the formation of cyclo[CCCCHCH]* and CHC* from cyclo[C(CHC)CCCHCH]* on the Ru(10-15) facet was studied in harmonic transition-state theory on r2SCAN+rVV10//rev-vdW-DF2 (remark: the same calculation in rev-vdW-DF2 missed its lab check on barriers), where its log10 k_fwd (s⁻¹) at 200 °C equals 1.1, its log10 k_fwd (s⁻¹) at 300 °C equals 3.2, its log10 k_fwd (s⁻¹) at 400 °C equals 4.7 and its log10 of the reverse rate constant in s⁻¹ at 300 °C, per site at unit coverages equals 2.1.

Within harmonic transition-state theory on rev-vdW-DF2, the reaction MoCp(CO)3* → Mo(CO)3* + (Cp)* on Mo(110) (remark: this method missed its lab check on barriers; DFT didn't follow the whole path) is found to have a log10 k_fwd (s⁻¹) at 200 °C of -13.7, a log10 k_fwd (s⁻¹) at 300 °C of -9.1, a log10 k_fwd (s⁻¹) at 400 °C of -5.8 and a log10 of the reverse rate constant in s⁻¹ at 300 °C, per site at unit coverages of -7.2.